First-principles data

* KLiZnO₂ in C2/m: r2SCAN theoretical minimum direct energy gap 2.87 eV
* Sm₅Bi₃ in P6₃/mcm: r2SCAN atomic volume 31 Å^3/atom
* TlV₂O₅ in Cc: r2SCAN net magnetic moment μ 0.0 μB per atom
* Gd2Mn2I in P63/mmc: PBE E_form -0.4 eV atom⁻¹
* K₂Ti₃F₁₁ in Amm2: r2SCAN+U net magnetic moment μ 0.0 μB per atom
* Rb₂NaAlBr₆ in Fm3̄m: HSE06 theoretical bandgap 3.8 eV
* ScNi₂Si₃ in I4/mmm: PBE crystallographic density D_x 4.77 g cm⁻³, energy above the convex hull of competing phases 12 meV/atom, cohesive energy E_c 5.22 eV atom⁻¹, density of states at the Fermi energy 0.51 per eV per atom
* Li₂Ca₅Ag in P4/mmm: PBE E_form -0.1 eV atom⁻¹